orthorhombic iron orthoniobate in Cmmm, F(O) center (next to 1 Fe and 2 Nb), 1 in 24
functional: DFT-PBE
lattice parameter a: 6.539 Å
lattice parameter b: 6.833 Å
c-axis lattice parameter: 3.084 Å
average distance from the dopant site to its 3 nearest neighbors: 2.221 Å
per-atom volume change ΔV/V_0: 1.240 %

rhombohedral Hf3Ge3N8 in R3, C(N) center (next to 3 Hf), 6.25% C
functional: DFT-PBE
lattice parameter a: 10.23 Å
c-axis lattice parameter: 6.393 Å
average distance from the dopant site to its 3 nearest neighbors: 2.082 Å
per-atom volume change ΔV/V_0: 1.233 %

Al2Cu in Immm
functional: DFT-PBE
lattice parameter a: 2.814 Å
lattice parameter b: 3.805 Å
c-axis lattice parameter: 8.282 Å
ρ: 4.401 g cm⁻³
mean distance to the closest neighbouring atom: 2.703 Å
closest atom–atom distance: 2.693 Å
expt.: Al2Cu (khatyrkite, I4/mcm): density = 4.42 g/cm³ (calculated from X-ray cell, natural crystal with minor Zn)

ZnSiO3 in R32
functional: DFT-PBE
lattice parameter a: 4.970 Å
c-axis lattice parameter: 12.90 Å
ρ: 5.109 g cm⁻³
mean distance to the closest neighbouring atom: 1.853 Å
mean interatomic distance between zinc and its 3 nearest neighbouring atoms: 1.967 Å
expt.: ZnSiO3 (amorphous): density = 3.86 g/cm³ (glass)

15R-zinc sulphide
functional: DFT-PBEsol
lattice parameter a: 3.787 Å
c-axis lattice parameter: 46.48 Å
expt.: a = 3.82, c = 46.8 Å (15R, hexagonal axes)

aluminum antimonide, Te(Sb) center, 6.25% Te
functional: DFT-PBE
lattice parameter a: 6.248 Å
average distance from the dopant site to its 4 nearest neighbors: 2.791 Å
per-atom volume change ΔV/V_0: 0.790 %

cubic Si4Ge3C in P-43m, P(Si) center, 1 in 16
functional: DFT-PBE
lattice parameter a: 5.308 Å
mean distance between the dopant and the closest atom: 2.291 Å
per-atom volume change ΔV/V_0: 1.337 %

Sc2InAlO6 in R3, Pb substituting for Al, 1 in 4
functional: DFT-r2SCAN
lattice parameter a: 5.314 Å
c-axis lattice parameter: 14.18 Å
average distance from the dopant site to its 6 nearest neighbors: 2.290 Å
per-atom volume change ΔV/V_0: 4.327 %

tetragonal bismuth oxyselenide in I4/mmm, Br(Se) center, 1 in 5
functional: DFT-PBE
lattice parameter a: 3.979 Å
c-axis lattice parameter: 12.26 Å
average distance from the dopant site to its 20 nearest neighbors: 3.620 Å
per-atom volume change ΔV/V_0: 1.487 %

trigonal Pb2Ge5Si5 in P3m1
functional: DFT-PBEsol
lattice parameter a: 4.074 Å
c-axis lattice parameter: 20.13 Å

Fe2Ni3Zn in P4/mmm, Pt substituting for Ni (site 2 of 4), 8.33% Pt
functional: DFT-PBEsol
lattice parameter a: 2.536 Å
c-axis lattice parameter: 20.99 Å
average distance from the dopant site to its 12 nearest neighbors: 2.577 Å
per-atom volume change ΔV/V_0: 2.234 %

Ti3Sn3N8 in P-6, C substituting for N (next to 3 Ti), 4.17% C
functional: DFT-PBE
lattice parameter a: 8.685 Å
c-axis lattice parameter: 3.371 Å
average distance from the dopant site to its 3 nearest neighbors: 2.010 Å
per-atom volume change ΔV/V_0: 0.921 %

tetragonal CuBi2 in I4/mcm, Ag(Cu) center, 1 in 8
functional: DFT-PBEsol
lattice parameter a: 7.120 Å
c-axis lattice parameter: 5.611 Å
average distance from the dopant site to its 10 nearest neighbors: 3.058 Å
per-atom volume change ΔV/V_0: 1.432 %

W3MoSe8 in Pmm2
functional: PBE+D3(BJ)
lattice parameter a: 3.281 Å
lattice parameter b: 12.78 Å
c-axis lattice parameter: 5.683 Å

CsCl-type YCu
functional: DFT-PBEsol
lattice parameter a: 3.426 Å
expt.: a = 3.477 Å (CsCl type)

orthorhombic Sc2AlN3 in Immm, Ge(Al) center, under -1.5% of biaxial strain in the (001) plane ({110} on the underlying cubic axes), 1 in 5
functional: DFT-PBEsol
lattice parameter a: 3.015 Å
lattice parameter b: 4.353 Å
c-axis lattice parameter: 9.223 Å
average distance from the dopant site to its 6 nearest neighbors: 2.093 Å
per-atom volume change ΔV/V_0: 0.178 %